| compound | symmetry | method | magnetic moment per atom [μB per atom] |
|---|---|---|---|
| ScMoGa5Ge | Cmmm | r2SCAN meta-GGA | 0.0 |
| Ta2Sn2C | P-3m1 | r2SCAN meta-GGA | 0.0 |
| Ag16BiTa15O48 | R-3 | r2SCANh | 0.0 |
| TiNb<sub>3</sub>Re<sub>2</sub>B<sub>4</sub> | Amm2, No. 38 | DFT-LDA | 0.0 |
| TlW<sub>2</sub>SbSe<sub>6</sub> | Pc, No. 7 | HSE06+D3 | 0.0 |
| Bi<sub>2</sub>NbO<sub>4</sub>Cl<sub>3</sub> | P2<sub>1</sub>/m, No. 11 | r2SCAN+rVV10 | 0.0 |
| YRu<sub>2</sub>Zn<sub>20</sub> | Fd-3m, No. 227 | r2SCAN meta-GGA | 0.0 |
| GaSBr | R3m, No. 160 | HSE06+D3 | 0.0 |
| BiAlS<sub>3</sub> | Pm, No. 6 | r2SCAN+rVV10 | 0.0 |
| Ca<sub>3</sub>ZnO<sub>4</sub> | P2/m, No. 10 | r2SCAN meta-GGA | 0.0 |
| Ti<sub>3</sub>Ru<sub>4</sub>Si | Im-3m, No. 229 | r2SCAN meta-GGA | 0.0 |
| WO<sub>3</sub> | P2<sub>1</sub>3, No. 198 | r2SCAN+U | 0.0 |